Calculated properties

low-quartz SiO2 (0001) surface capped with F at 9.7 atoms per nm², etch step (*O)SiF3 + H2O(g) → *OH + SiF3(OH)(g) (H2O breaking the last Si-O back bond; once the site has reacted with 1 HF), 1.44 nm² cell; HSE06-D3(BJ)//r2SCAN+rVV10 with a CCSD(T) cluster correction (remark: not checked against measurements); energy change on adsorption of the intact reactant (negative if bound): -0.27 eV; E(separated products) − E(separated reactants): 0.25 eV; energy of reaction from infinitely separated reactants to surface-bound products prior to desorption: -0.26 eV; desorption energy of the gas-phase product: 0.51 eV